DFT results

1. cubic Ge (Fd-3m), hafnium replacing germanium at the Shockley partial of 90° character, Burgers vector 1/6⟨112⟩, line along ⟨110⟩, glide plane (111), core structure: glide set, with the double-period reconstruction, one defect per 16.1 Å of line: DFT-r2SCAN d_NN(Hf), bulk, q = 0 2.61 Å, q_Löwdin(Hf), bulk, defect charge 0 0.92 e, defect-induced volume change upon relaxation in the bulk, charge 0 14.4 Å3